HgZnS₂ [Pm] by r²SCAN => lattice constant a 6.914 Å, lattice constant b 3.977 Å, lattice constant c 9.882 Å